Calculated properties

crystal  space group  case  theory  result
MnAl (manganese aluminum)  Pm-3m  Mn-site Be, with 6.25% beryllium  GGA-PBEsol  cell parameter a 2.911 Å; avg. dopant–NN distance (8 neighbors) 2.495 Å; change in cell volume per atom -0.290 %
RhPt3Cu12  P4/mmm  Cu-site Ni (site 3 of 5), with 4.17% nickel  r²SCAN  cell parameter a 3.669 Å; lattice parameter c 14.71 Å; avg. dopant–NN distance (12 neighbors) 2.589 Å; change in cell volume per atom -0.181 %
ferroelectric lithium metaniobate  -  Li-site Sn, 1 out of 8  r²SCAN  cell parameter a 5.272 Å; lattice parameter c 13.83 Å; avg. dopant–NN distance (6 neighbors) 2.395 Å; change in cell volume per atom 4.906 %
Cs2AsBr5  I4mm  -  r²SCAN  cell parameter a 8.081 Å; lattice parameter c 9.871 Å
Zr4Ti3N7  P-1  Ti-site Bi (site 2 of 2), 1 out of 6  r²SCAN  cell parameter a 3.204 Å; b-axis lattice constant 7.161 Å; lattice parameter c 7.807 Å; avg. dopant–NN distance (6 neighbors) 2.362 Å; change in cell volume per atom 4.817 %
CuTiGe  P6_3mc  -  r²SCAN  cell parameter a 4.091 Å; lattice parameter c 5.935 Å
ZrIr2Zn  Fm-3m  -  r²SCAN  cell parameter a 6.302 Å
Sc2HfRu3  P-3m1  -  r²SCAN  cell parameter a 4.532 Å; lattice parameter c 11.08 Å